Simulation summary

- bare W(110), reaction [C5H4N]* + HfCl4 → Cl* + [C5H4N]HfCl3* at a full inhibitor layer of pyridine (bound by pyridine → C5H4N* + ½ H2; 4.7 per nm²), 1.48 nm² cell, gas at 10 Pa: transition-state theory on optB88-vdW//r²SCAN+rVV10 (remark: not checked against measurements; a higher saddle may lie on the way; with estimated vibrations) log10 of the rate constant of the reaction from the adsorbed state in s⁻¹ (250 °C) -2.1
- amorphous SiO2 with 4.1×10¹⁴ OH/cm², reaction O-[C4H12NSi]* + TiCl4 → O-TiCl3* + [C4H12NSi]Cl at a full inhibitor layer of bis(dimethylamino)dimethylsilane (bound by SiMe2(NMe2)2 + H* → SiC4H12N* + C2H7N; 2.1 per nm²), less one molecule per cell,, 1.45 nm² surface unit cell, gas-phase pressure of 10 Pa: transition-state theory on rev-vdW-DF2//r²SCAN+rVV10 (remark: not checked against measurements; one patch of a glass that a learned potential made; the reference layer relaxed to a lower form; the slab has a lower form; with estimated vibrations) log10 of the rate constant of the reaction from the adsorbed state in s⁻¹ (250 °C) -3.0
- clean TiN(100), reaction SiH3(NSi2H6) → SiH3* + NSi2H6*, 1.16 nm² surface unit cell, gas-phase pressure of 10 Pa: transition-state theory on rev-vdW-DF2//r²SCAN+rVV10 (remark: this method missed its lab check on sticking probabilities; from a constrained structure, not a true saddle; with estimated vibrations) log10 of the rate constant of the reaction from the adsorbed state in s⁻¹ (250 °C) 12.9
- amorphous Al2O3 with 7.2×10¹⁴ OH/cm², reaction CoCp(CO)2 → Co(C5H5)(CO)* + CO (CoCp(CO)2 = dicarbonyl(cyclopentadienyl)cobalt), 1.11 nm² surface unit cell, gas-phase pressure of 10 Pa: transition-state theory on ωB97M-V//r²SCAN+rVV10 (remark: r2SCAN+rVV10 missed its lab check on sticking probabilities; includes a surface proton's move; its electronic state is in doubt; one patch of a glass that a learned potential made; the slab has a lower form; with estimated vibrations) log10 of the rate constant of the reaction from the adsorbed state in s⁻¹ (250 °C) 1.9